Simulation summary

compound & space group & case & functional & result \\
\hline
sodium hexafluorotantalate (NaTaF$_{6}$) & P4$_{2}$/mcm & strained +4.5% in shear between [001] and [110] & PET-MAD-S 1.6 (machine-learned potential) & energy relative to the unstrained structure 0.128 meV atom⁻¹; tangential stress 0.090 GPa \\
ordered Si$_{0.5}$Ge$_{0.3}$Sn$_{0.2}$ & Cm & uniaxial strain ∥ [001]: -0.75% & DFT (PBEsol) & energy relative to the unstrained structure 0.612 meV atom⁻¹; σ$_{uniaxial}$ (tensile > 0) -1.051 GPa \\
beta-ditantalum nitride & - & +1.5% biaxial strain parallel to (0001) & PET-OMat-S (machine-learned potential) & energy relative to the unstrained structure 7.294 meV atom⁻¹; mean in-plane stress σ$_{∥}$ (positive = tensile) 5.613 GPa \\
Mo$_{3}$Al$_{2}$C & P4$_{1}$32 & +1.5% biaxial strain parallel to (110) & PET-MAD-S 1.6 (machine-learned potential) & energy relative to the unstrained structure 7.879 meV atom⁻¹; mean in-plane stress σ$_{∥}$ (positive = tensile) 6.111 GPa \\
Hg$_{3}$TeSe$_{2}$ & Cmc2$_{1}$ & -3% strain along [001], no Poisson relaxation & DFT (PBEsol) & energy relative to the unstrained structure 7.071 meV atom⁻¹; σ$_{uniaxial}$ (tensile > 0) -2.469 GPa \\
CH$_{3}$F$_{2}$NOS & P$\bar{1}$ & +1% biaxial strain parallel to (100) & r2SCAN+D4 & energy relative to the unstrained structure 0.115 meV atom⁻¹; mean in-plane stress σ$_{∥}$ (positive = tensile) 0.142 GPa \\
Y$_{2}$Co$_{4}$Si$_{3}$P & P4mm & +2% strain along [110], no Poisson relaxation & PET-OMat-S (machine-learned potential) & energy relative to the unstrained structure 4.452 meV atom⁻¹; σ$_{uniaxial}$ (tensile > 0) 4.722 GPa \\
Nb8Ti & I4/mmm & -2.4% biaxial strain in the (100) plane & PET-OMat-S (machine-learned potential) & energy relative to the unstrained structure 12.12 meV atom⁻¹; mean in-plane stress σ$_{∥}$ (positive = tensile) -4.670 GPa \\